Calculated properties

| Compound | Symmetry | experimental value | Theory | Remark | E$_{form}$ [eV per atom] |
|---|---|---|---|---|---|
| ordered In$_{0.5}$Ga$_{0.25}$Al$_{0.25}$P | Amm2, #38 | - | PET-OMAD-S (machine-learned potential) | - | -0.33 |
| BaSrTi2Te6 | P-6m2 | - | DFT (LDA) | doubtful: it includes the strain energy of another functional's geometry | -0.99 |
| Ge2Sb2Se2TeS2 | Cm | - | DFT-PBEsol | doubtful: it includes the strain energy of another functional's geometry | -0.16 |
| W$_{2}$MoReS$_{8}$ | Pm, #6 | - | PBE+D3(BJ) | - | -0.83 |
| Zr$_{3}$Ga$_{2}$ | P4/mbm, #127 | - | DFT (LDA) | doubtful: it includes the strain energy of another functional's geometry | -0.61 |
| Al$_{3}$InGa$_{2}$As$_{6}$ | P1, #1 | - | DFT-PBE | - | -0.41 |
| ScZr$_{3}$N | Cmcm, #63 | - | DFT-PBEsol | - | -0.82 |
| C40 TaSi$_{2}$ | - | formation enthalpy -27.9 kcal/mol (298 K) | DFT-PBE | doubtful: it includes the strain energy of another functional's geometry | -0.45 |
| LaY | P-6m2 | - | SevenNet-0 (machine-learned potential) | - | 0.02 |
| GeSb2Te4 | R3m | GeSb2Te4 (phase not stated): formation enthalpy -92 kJ/mol | DFT-PBE | doubtful: it includes the strain energy of another functional's geometry | -0.11 |
| AuCuSn2 | Pnnm | - | DFT (LDA) | - | -0.14 |
| Mg3ScAg4 | Im-3m | - | revTPSS | doubtful: it includes the strain energy of another functional's geometry | -0.17 |
| SrNb$_{3}$C$_{6}$ | R3m, #160 | - | PET-MAD-S 1.6 (machine-learned potential) | - | -0.06 |
| ordered Mg$_{0.5}$Zn$_{1.5}$Cd$_{3}$In$_{3}$ | P1, #1 | - | PET-OMat-S (machine-learned potential) | - | 0.03 |
| Nb6GaGe | Pm-3 | - | MACE-MPA-0 (machine-learned potential) | - | -0.26 |
| HfGeSi$_{4}$N$_{8}$ | P1, #1 | - | AM05 | doubtful: it includes the strain energy of another functional's geometry | -0.86 |